HSE12s gives the (100) surface plane of orthorhombic SrAuP in Cmc21 (12.0 Å thick) (remark: doubtful: it includes the strain energy of another functional's geometry) a surface energy of 0.40 J m⁻².